We ran PBE on a 2D sheet of WMoSeS<sub>2</sub>Te and found that its mixing energy relative to isostructural WMoS<sub>3</sub>Te and WMoSe<sub>3</sub>Te sheets is 15.79 meV/atom.